First-principles data

Crystal  Functional  Bulk modulus [GPa]
NASICON-type TlTi$_{2}$(PO$_{4}$)$_{3}$  r2SCAN  129